DFT results

When BaTeO3 in P21/m, No. 11 is calculated with HSE06+D3, the enthalpy of formation is -2.0 eV atom⁻¹. When LiCrTi2N4 in Imma is calculated with DFT (r2SCAN), the enthalpy of formation is -1.4 eV atom⁻¹. When NbFeAl in Amm2 is calculated with DFT (r2SCAN), the transport spin polarisation Pt (negative for minority spin) is 23 %, the minimum directional plasma frequency is 1.94 eV, the maximum plasma frequency over all directions is 2.18 eV, the ρ0λ is 26.2 10⁻¹⁶ Ω m², the best-axis ρλ product is 23.5 10⁻¹⁶ Ω m² and the ρλ figure of merit along the least favorable axis is 27.8 10⁻¹⁶ Ω m². When a NbCoSi(210) slab in Pnma, No. 62 is calculated with the study of adsorption in HSE06+D4 (starting from r2SCAN's structures), the energy of adsorption of oxygen from D4-corrected HSE06 is -1.36 eV. When Cu2InAlSeS3 in P1 is calculated with r2SCAN+rVV10, the enthalpy of formation is -0.8 eV atom⁻¹. We ran HSEsol on PbMg12Zn11Se24 in Pm, No. 6 and found that its V/N is 25 Å^3/atom. We ran DFT (r2SCAN) on the O_i defect in Mn3Fe2Ge3 in P63/mcm, No. 193 and found that its binding energy of an extra oxygen atom to the host lattice is 2.47 eV, its lattice volume expansion due to a single oxygen interstitial is 6.7 Å³ and its change in total magnetic moment of the cell on adding one O atom is 1.32 μ_B. We ran r2SCAN+U+rVV10 on FeTa2S6 in P1, No. 1 and found that its G-modulus is 22 GPa and its modulus of elasticity in tension is 56 GPa. We ran DFT-PBEsol on the (10-12) surface of CaAcIn in P63/mmc and found that its E_surf is 0.9 J m⁻². When rock-salt TaC (ion: C, by: vacancy, directions: 1) is calculated with r2SCAN (on a learned potential's structures, which DFT didn't relax again where its forces were small, with any size correction from that potential's own relaxations), the activation energy for carbon migration by the vacancy mechanism along the most favourable path is 3.85 eV. We ran hybrid DFT (HSE06) on CaCu6O8 in Fm-3m, No. 225 and found that its theoretical band gap Eg is 0.0 eV. We ran hybrid DFT (HSE06) on Lu4Al2O9 in P21/c, No. 14 and found that its theoretical band gap Eg is 5.7 eV. We ran r2SCAN+rVV10 on La2CdSe4 in Fd-3m, No. 227 and found that its V/N is 32 Å^3/atom. When CuC3H6S3I in P-1 is calculated with r2SCAN+rVV10, the enthalpy of formation is -0.1 eV atom⁻¹. We ran a search for surface states (r2SCAN+rVV10) on Ga2SnTe in I-42d, No. 122 (remark: may differ on a face or cut of like energy; a narrow gap among heavy atoms, without spin-orbit coupling) and found that its theoretical band gap narrowing due to unoccupied surface states is 0.00 eV, its theoretical intrusion of filled surface bands into the bulk gap is 0.00 eV and its theoretical energy range of the band gap covered by surface states is 0.00 eV. When CaFeO2 in P-421m, No. 113 is calculated with hybrid DFT (HSE06), the theoretical band gap Eg is 2.4 eV. We ran DFT (r2SCAN) on the neutral V_N defect in ErHf3N4 in Pm-3m, No. 221 (N-rich growth conditions) and found that its E_form is 3.4 eV. When half-Heusler CaAuBi is calculated with r2SCAN+rVV10, the magnetic moment per atom is 0.0 μ_B/atom. We ran DFT (r2SCAN) on NaNb3O8 in Pmmn, No. 59 and found that its electron polaron level depth (E_CBM − ε_pol) is 0.67 eV, its electron self-trapping energy is 0.07 eV and its depth of the small electron polaron state localised on niobium is 0.67 eV. When GaO in Imm2 is calculated with hybrid DFT (HSE06), the theoretical smallest direct gap is 2.69 eV, the theoretical Eg (with SOC) is 2.67 eV, the density is 4.60 g/cc and the E_compound − E_competing phases is 26 meV atom⁻¹. We ran r2SCAN+rVV10 on the neutral V_Te defect in LiCd2InTe4 in I-42m, No. 121 (Te-rich growth conditions) and found that its E_form is 2.4 eV. When Li24Nb7WO32 in Cm is calculated with DFT (r2SCAN) (remark: the magnetic order is undecided), the magnetic moment per atom is 0.0 μ_B/atom. When ordered Ba0.2Sr0.8O in I4/m, No. 87 is calculated with DFT (r2SCAN), the magnetic moment per atom is 0.0 μ_B/atom. When a Sc3MgIn(100) slab in Cmcm, No. 63 is calculated with r2SCAN+rVV10, the E_surf is 1.3 J m⁻².